First-principles data

Crystal, Symmetry, Method, Weighted hole mobility [cm²/(V s)], "Hole mobility in the basal plane, where the crystal is tetragonal, trigonal or hexagonal [cm²/(V s)]"
Ag2GaAlO4, P-3m1, "PBEsol, with HSE06's band energies", 380, 11